Calculated properties

an extra B atom in amorphous TaN, mean over cells, without zero-point energy / r2SCAN (remark: not checked against measurements; for H in metallic glasses such barriers are mostly above the measured ones; a learned potential made the glass) / activation energy of permeation (per atom, from α-rhombohedral B) 2.69 eV
an extra Cl atom in amorphous Ru70Ta30, mean over cells, without zero-point energy / r2SCAN (remark: not checked against measurements; an unconverged hop may be higher; for H in metallic glasses such barriers are mostly above the measured ones; a learned potential made the glass) / activation energy of permeation (per atom, from Cl2 gas) 2.92 eV
an extra H atom in amorphous Cu60Zr40, in one cell, at the highest saddle of the easiest endless path, with nearby atoms Cu 1.62, Zr 1.97, Zr 1.98, Zr 2.46 Å away, without zero-point energy / PBEsol on rescaled r2SCAN geometries (remark: the same calculation in r2SCAN missed its lab check on diffusion barriers; for H in metallic glasses such barriers are mostly above the measured ones; a learned potential made the glass) / activation energy of permeation (per atom, from H2 gas) -0.19 eV / activation energy of diffusion 0.78 eV
added fluorine atom in amorphous Al60Ti40, single-cell result, rate-determining transition state of the easiest path percolating through the periodic cell, local environment Al 1.91, Al 1.99, Ti 2.09 Å, without zero-point energy / RPBE on rescaled r2SCAN geometries (remark: not checked against measurements; for H in metallic glasses such barriers are mostly above the measured ones; a learned potential made the glass) / activation energy of permeation (per atom, from F2 gas) -1.74 eV / activation energy of diffusion 1.37 eV
an extra O atom in amorphous Pd80Si20, mean over cells, without zero-point energy / PBEsol on rescaled r2SCAN geometries (remark: not checked against measurements; for H in metallic glasses such barriers are mostly above the measured ones; a learned potential made the glass) / activation energy of permeation (per atom, from triplet O2 gas) 0.56 eV / activation energy of diffusion 1.23 eV
added fluorine atom in amorphous W2C, single supercell, highest TS on the easiest percolation path, d(W) = 1.98, 2.07, 2.11 Å, w/o ZPE / r2SCAN (remark: not checked against measurements; the search's rougher settings may have chosen the wrong site or path; the chain of hops may not join up in DFT; for H in metallic glasses such barriers are mostly above the measured ones; a learned potential made the glass) / activation energy of permeation (per atom, from F2 gas) 0.84 eV
added helium atom in amorphous Ru50Ta50, in one cell, at the highest saddle of the easiest endless path, with nearby atoms Ta 2.00, Ta 2.01, Ta 2.25, Ta 2.36, Ta 2.53 Å away, without zero-point energy / PBEsol on rescaled r2SCAN geometries (remark: not checked against measurements; for H in metallic glasses such barriers are mostly above the measured ones; a learned potential made the glass) / activation energy of permeation (per atom, from He gas) 3.94 eV / activation energy of diffusion 1.17 eV
added carbon atom in amorphous MoN, mean of the supercells, without zero-point correction / r2SCAN (remark: not checked against measurements; the glass itself settled at a saddle, which makes this unsure; leaves out a cell with no converged saddle; for H in metallic glasses such barriers are mostly above the measured ones; a learned potential made the glass) / activation energy of permeation (per atom, from diamond) 3.15 eV
added chlorine atom in amorphous W64B20N16, in one cell, at the highest saddle of the easiest endless path, with nearby atoms W 2.22, W 2.27, W 2.28, W 2.42, W 2.62 Å away, without zero-point energy / PBEsol on rescaled r2SCAN geometries (remark: not checked against measurements; for H in metallic glasses such barriers are mostly above the measured ones; a learned potential made the glass) / activation energy of permeation (per atom, from Cl2 gas) 4.14 eV
added nitrogen atom in amorphous W64B20N16, mean of the supercells, without zero-point correction / RPBE on rescaled r2SCAN geometries (remark: not checked against measurements; a cell of the glass isn't fully settled; the settled glass's own saddles weren't calculated, which makes the barrier unsure; exchange with the host's own atoms wasn't searched, and may be easier; for H in metallic glasses such barriers are mostly above the measured ones; a learned potential made the glass) / activation energy of permeation (per atom, from N2 gas) 1.61 eV
added hydrogen atom in amorphous W4N, single supercell, highest TS on the easiest percolation path, d(W) = 1.70, 1.77, 1.80 Å, w/o ZPE / PBEsol on rescaled r2SCAN geometries (remark: not checked against measurements; for H in metallic glasses such barriers are mostly above the measured ones; a learned potential made the glass) / activation energy of permeation (per atom, from H2 gas) 0.60 eV / activation energy of diffusion 0.92 eV
an extra O atom in amorphous Ru46W28N26, mean over cells, without zero-point energy / RPBE on rescaled r2SCAN geometries (remark: not checked against measurements; leaves out a cell with no converged saddle; for H in metallic glasses such barriers are mostly above the measured ones; a learned potential made the glass) / activation energy of permeation (per atom, from triplet O2 gas) 0.27 eV